Computed values

At the DFT (r2SCAN) level, thortveitite-type Cd2V2O7 shows an electron Frohlich coupling of 3.29, an electron polaron binding of 191 meV, an electron polaron mass of 3.5 m_e, a hole Frohlich coupling of 4.28, a hole polaron binding of 255 meV and a mean longitudinal polar phonon of 56 meV.
At the r²SCAN+rVV10 and r²SCAN level, HgCd2Te3 (Cc, #9) shows an elastic constant (C46) of -5.5 GPa.